Simulation summary

PET-OMAD-S+D3(BJ) (machine-learned potential) gives rhombohedral ZnHgSeTe [R3m] (uniaxial [112̄0] strain of -1%) (remark: without LO-TO splitting) a maximum zone-center phonon frequency (no LO-TO splitting) of 219 1/cm.

SevenNet-l3i5 (machine-learned potential) predicts that W3Ti4MoSi8 [Pm] (-0.8% biaxial strain in the (010) plane) has a cell volume per atom of 14.4 Å³ per atom.

LDA gives W2TaReS8 [P-6m2] a density of states N(E) averaged over approximately E_F ± 0.4 eV of 0.381 states/eV per atom and a maximum local spin moment of 0.000 Bohr magnetons.

PET-MAD-S 1.6 (machine-learned potential) gives monoclinic VNbTi₂N₄ [C2/m] a bulk modulus B of 269 GPa.